a regular Si-N bond near the interface of Si3N4 on the polar faces of Al0.25Ga0.75N (1.1 Å into the amorphous Si3N4 from interface 2, the N face, (000-1), of Al0.25Ga0.75N against Si3N4, total charge 0, reaction: among the atoms of Si-N + a free H atom, a step that forms N-H) was studied in HSE (remark: one path at one site in one model; a more direct path may be much lower; an end point may not be fully relaxed; more than one step, with one saddle converged; not checked against measurements), where its saddle-point energy relative to the neutral site and a free H atom equals -0.17 eV.